1. cubic Fe$_{2}$TaIn [Fm$\bar{3}$m, cubic], NM calculation: r2SCAN density 12.07 g/cm³, cohesive energy 4.76 eV/atom
2. Mg4Sb2O9 [P-3c1]: r2SCAN density 4.98 g/cm³, energy above competing phases -13 meV/atom, cohesive energy 4.87 eV/atom
3. tetragonal RbAl(OH)$_{4}$ [I$\bar{4}$, tetragonal]: r2SCAN+rVV10 density 2.55 g/cm³, cohesive energy 4.31 eV/atom
4. triclinic CuCrF$_{6}$ [P$\bar{1}$, triclinic]: HSE06 density 3.70 g/cm³
5. cubic Hf$_{6}$Ir$_{8}$Be$_{8}$Si$_{7}$ [Fm$\bar{3}$m, cubic]: r2SCAN density 12.48 g/cm³, energy above competing phases 68 meV/atom, cohesive energy 6.28 eV/atom, states at Fermi level 0.29 per eV per atom
6. ThOF2 [P-3c1]: r2SCAN density 9.14 g/cm³, energy above competing phases -3 meV/atom, cohesive energy 6.98 eV/atom [experiment: ThOF2 (phase not stated): density = 9.1 g/cm³]
7. tetragonal TmIr$_{2}$PtB [P4/mmm, tetragonal]: PBE density 16.65 g/cm³, states at Fermi level 0.07 per eV per atom
8. trigonal tellurium: PBE density 6.04 g/cm³, energy above competing phases 0 meV/atom, cohesive energy 2.42 eV/atom [experiment: density = 6.24 g/cm³ (hexagonal (trigonal symmetry), 298 K), cohesive energy = 193 kJ/mol (atomisation enthalpy at 298 K)]